- a single Y adatom on bare InP(110): DFT (PBEsol) (remark: the same calculation in r2SCAN+rVV10 missed its lab check on barriers; the adatom is metastable, as it's lower once it enters or rearranges the surface; it may sink or react before it hops; it lies within the top layers, so is no ordinary adatom) hopping barrier along the easiest diffusion direction 0.756 eV, activation energy for surface diffusion by hopping, second-lowest-barrier direction 1.451 eV
- a single Bi adatom on monolayer 1T-ZrS2: r²SCAN+rVV10 (remark: this method missed its lab check on barriers; may depend on the cell and k-mesh) hopping barrier along the easiest diffusion direction 0.159 eV